Q: What does DFT-r2SCAN give for Zr₃PdPt₂ZnAl₂ (space group Amm2, orthorhombic)?
A: The optical absorption per unit volume of a small spherical particle in water between 400 and 700 nm is 14 μm²/μm³ and the optical absorption per unit volume of a small spherical particle in water between 700 and 1350 nm is 4.2 μm²/μm³.

Task: estimate the r2SCAN+rVV10 result for SiSe2 (space group P21/c).
Answer: theoretical minimum direct energy gap 2.56 eV

Task: estimate the DFT-r2SCAN result for Ti₅CuGa₃ (space group P6₃/mcm, hexagonal).
Answer: Ti–Ga nearest-neighbor distance 2.61 angstrom, Ti–Cu nearest-neighbor distance 2.67 angstrom and Ti–Ti nearest-neighbor distance 2.68 angstrom

Q: What does r2SCAN+U give for CsMgCrF₆ (space group P312, trigonal)?
A: The spin splitting between the valence band edges is 2.21 eV and the absolute difference between majority- and minority-spin CBM energies is 0.91 eV.

Task: estimate the DFT-r2SCAN result for Pt₁₂Zn₃Ge (space group P4/mmm, tetragonal) (remark: metallic, and in good metals electrons carry most of the heat).
Answer: bulk/shear modulus ratio 3.23, speed of sound (longitudinal) 4.26 km/s, S-wave velocity V_S 2.00 km/s, Debye-averaged speed of sound 2.25 km/s, Debye temperature (Θ_D) 272 K and minimum lattice thermal conductivity κ_min 0.76 W m-1 K-1

Q: What does DFT-r2SCAN give for BaAg₂S₂ (space group I4/mmm, tetragonal)?
A: The EFG tensor eigenvalue V_zz for Ag is -1.05 ×10²¹ V/m², the asymmetry parameter η of the Ag EFG tensor is 0.00, the EFG tensor eigenvalue V_zz for Ba is 0.72 ×10²¹ V/m², the asymmetry parameter η of the Ba EFG tensor is 0.00, the size of the Ba NMR quadrupolar coupling C_Q is 4.12 MHz and the highest-frequency Ba NQR line is 2.06 MHz.

Q: What does DFT-r2SCAN give for ordered CuIn₀.₅Al₀.₅SeS (space group P1, triclinic)?
A: The average Bader volume of Cu is 14.8 Å^3, the average Bader volume of In is 19.4 Å^3, the average Bader volume of Al is 5.9 Å^3, the average Bader volume of Se is 30.9 Å^3 and the average Bader volume of S is 27.0 Å^3.

Q: What does DFT-r2SCAN give for Ba₂Sr₃Al₅Ge (space group P6̄m2, hexagonal)?
A: The density of states at the Fermi level is 0.26 per eV per atom.

Task: estimate the DFT-r2SCAN result for Y₂Rh (space group Pnma, orthorhombic).
Answer: real part of the relative permittivity at 633 nm 4.2 and dielectric loss factor ε″ at 633 nm wavelength 14

Q: What does r2SCAN+rVV10 give for C₁₆H₉N₃O₂S₂ (space group P2₁, monoclinic)?
A: The volume is 11.1 A^3/atom.

Task: estimate the r2SCAN+rVV10 result for Cs₃AuO (space group P6₃/mmc, hexagonal).
Answer: elastic stiffness constant C11 29.1 GPa, elastic stiffness constant C12 9.8 GPa, elastic stiffness constant C13 5.2 GPa, elastic stiffness constant C33 31.3 GPa and elastic stiffness constant C44 1.3 GPa

Task: estimate the DFT-r2SCAN result for TmPdAl (space group Pnma, orthorhombic).
Answer: Fermi-level DOS projected onto Tm 5d orbitals (per eV per Tm atom) 0.50, Fermi-level DOS projected onto Pd 4d orbitals (per eV per Pd atom) 0.12 and Fermi-level DOS projected onto Al 3p orbitals (per eV per Al atom) 0.37